Compound	Symmetry	Theory	B_0 [GPa]
Au1 La2 Li1 O2 Te2	#115	MACE-MPA-0+D3(BJ) (machine-learned potential)	68
Cl1 H4 K5	#166	PET-MAD-S 1.6 (machine-learned potential)	15
As4 Te3	#166	DFT (PBEsol)	56
Co1 Fe3 Ni8	#65	PET-OMat-S (machine-learned potential)	170
Cu7 Pb1	#225	DFT (PBEsol)	136
Ga1 Pd5 Zr1	#123	HSE06 hybrid DFT	163
Al1 Co1 Si1	#62	PET-OMat-S (machine-learned potential)	132
Ge1 Si5 W3	#107	SevenNet-l3i5 (machine-learned potential)	216
O3 Ru1 Sb1	#221	MACE-MPA-0 (machine-learned potential)	200
Fe1 Mn4 Pd3	#47	SevenNet-l3i5 (machine-learned potential)	160
Ca1 S2 Sn1	#123	PET-OMat-S (machine-learned potential)	55
MgMn4S4Te	I-4m2	MACE-MPA-0 (machine-learned potential)	43
Li3 Nb1 Se1 Te3	#160	DFT (PBEsol)	8
CaZrN2	R-3m	HSE06 hybrid DFT	178
LaCoAs	I41md	SevenNet-l3i5 (machine-learned potential)	91
Rh3Co4Pt	Pmm2	SevenNet-0 (machine-learned potential)	216